At the DFT (PBE) level, NiCu (R-3m) shows a magnetic moment per atom of 0.23 μB per atom.
At the LDA+SOC level, MnNbP2 (P-3m1) (at 4.5 GPa) shows a magnetic moment per atom of 0.40 μB per atom.
According to HSE06 hybrid DFT, VNbSe4 (Pmma) has a magnetic moment per atom of 0.33 μB per atom.
According to DFT (PBE), yttrium orthoferrite (R-3c) has a magnetic moment per atom of 0.43 μB per atom.
According to HSE06 hybrid DFT, In2Mn2O7 (Fd-3m) (spins alternating (001) planes) has a magnetic moment per atom of 0.00 μB per atom.
According to DFT-LDA, MgMnSeTe (Pmm2) has a magnetic moment per atom of 0.00 μB per atom.
At the RPBE level, Fe2PtNi (P2/m) ((001) biaxial strain, ε = -1.5%) shows a magnetic moment per atom of 1.62 μB per atom.
According to DFT-LDA, rock-salt chromium nitride (Fm-3m) (remark: not the ground state) has a magnetic moment per atom of 0.65 μB per atom.
At the PBE+U level, Cd2Mn2Ta2O9 (P-3c1) shows a magnetic moment per atom of 0.00 μB per atom.
At the DFT (PBE) level, TiFe6Ge6 (P6/mmm) shows a magnetic moment per atom of 0.86 μB per atom.
At the DFT (PBE) level, Ti2TaVSe8 (Cmm2) shows a magnetic moment per atom of 0.14 μB per atom.
According to PBE+U, α-manganese sulfate has a magnetic moment per atom of 0.00 μB per atom.
At the r2SCAN meta-GGA level, NbMn3P4O16 (Pm) shows a magnetic moment per atom of 0.58 μB per atom.
According to DFT (PBEsol), Fe2Co3Pt3 (P4mm) has a magnetic moment per atom of 1.45 μB per atom.
According to AM05, CaFeOS (Cmcm) has a magnetic moment per atom of 0.99 μB per atom.
According to LDA+U, iron phosphate (Cmcm) (spins antiparallel between neighbouring (001) planes) has a magnetic moment per atom of 0.00 μB per atom.
At the DFT (PBEsol) level, FePb2 (P42/mnm) shows a magnetic moment per atom of 0.34 μB per atom.
At the r2SCAN meta-GGA level, a sheet of NbTiS4 shows a magnetic moment per atom of 0.17 μB per atom.
At the r2SCAN meta-GGA level, TiMnO4 (Cmmm) shows a magnetic moment per atom of 0.50 μB per atom.
According to DFT-LDA, Ba2TiRuO6 (P4/mmm) ((001) biaxial strain, ε = -1%) (remark: doubtful) has a magnetic moment per atom of 0.00 μB per atom.
At the r2SCAN meta-GGA level, YCo2NiO6 (Cmcm) shows a magnetic moment per atom of 0.50 μB per atom.
At the DFT (PBE) level, Co3InN (Pm-3m) shows a magnetic moment per atom of 0.57 μB per atom.
At the r2SCAN meta-GGA level, MgFe2O4 (Fd-3m) shows a magnetic moment per atom of 0.00 μB per atom. Experimentally, it has a saturation moment per atom of 0.157 μB (spinel, 0 K).
According to PW91, Fe2Ni (I4/mmm) has a magnetic moment per atom of 1.97 μB per atom.
According to DFT (PBE), MnCoTe2S2 (Pm) ((001) biaxial strain, ε = +3.6%) (remark: doubtful) has a magnetic moment per atom of 0.33 μB per atom.
According to MS2, bcc Fe (Im-3m) has a magnetic moment per atom of 2.06 μB per atom. In experiments on it, the saturation moment per atom is 2.22 μB (ground state).
At the r2SCAN meta-GGA level, CaCrBO4 (Ccc2) shows a magnetic moment per atom of 0.43 μB per atom.
At the PBE+U level, CoO (R3m) (-2% biaxial strain in the (0001) plane) shows a magnetic moment per atom of 0.00 μB per atom.
According to DFT (PBEsol), nickel (Fm-3m) has a magnetic moment per atom of 0.66 μB per atom. Experiment gives it a saturation moment per atom of 0.616 μB (near 0 K).
At the r2SCAN meta-GGA level, MnSi2O5 (C2/c) (spins ferromagnetic) shows a magnetic moment per atom of 0.62 μB per atom.
According to r2SCAN meta-GGA, CdCl2-type nickel chloride (R-3m) ((0001) biaxial strain, ε = +1%) has a magnetic moment per atom of 0.67 μB per atom.
According to vdW-DF-cx, Mn3CoSi4 (R3) has a magnetic moment per atom of 0.18 μB per atom.